Computed values

Crystal, Symmetry, Case, Theory, Energy of cleavage [J/m^2]
InGeTe3, R-3, "nanosheet, 1-layer", rVV10, 0.37
SnKFI2, P21/m, "nanosheet, 1-layer", r2SCAN+rVV10, 0.27
B7N4P3, Cm, "sheet, 2 layers", rVV10, 0.43
NbSe2IBr, P-1, "nanosheet, 1-layer", rVV10, 0.32
SnHf2S4Se2, Cm, "nanosheet, 1-layer", r2SCAN+D3(BJ), 0.29
ScPoBr, Pmmn, "sheet, 2 layers", r2SCAN+D3(BJ)-ATM, 0.20
GeSSe, Pmm2, "nanosheet, 1-layer", HSE06+D3, 0.18
HfTaNb2S8, C2/m, "sheet, 1 layer", r2SCAN+D3(BJ), 0.44